Calculations on Sr2CdSb2 in Cmc21 with HSE06 yield a theoretical band-gap energy of 1.18 eV. With r2SCAN+rVV10, we obtain for orthorhombic Er2HfS5 in Pbam, orthorhombic a bulk elastic modulus of 90 GPa. With r2SCAN, we obtain for CuCd2GaS4 in Cm a rigidity modulus of 23 GPa and a Young's modulus E of 61 GPa. With r2SCAN, we obtain for rhombohedral BaYbFe6Pt2Sb24 in R-3, rhombohedral a formation energy from the elements of -0.22 eV per atom.